Calculated properties

Task: estimate the DFT (PBEsol) result for tetragonal intermetallic Ti2Pd2GaBi in I-42d.
Answer: θ_D from elastic constants 287.8 K

Task: estimate the DFT (PBEsol) result for rhombohedral intermetallic BaMgAu2 in R-3m.
Answer: θ_D from elastic constants 177.8 K

Q: What does DFT (PBEsol) give for trigonal GaRbPH in P3m1?
A: The θ_D from elastic constants is 313.8 K.

Q: What does PET-OMAD-S (machine-learned potential) give for monoclinic Lu4Te2SeS in P2/m?
A: The θ_D from elastic constants is 194.9 K.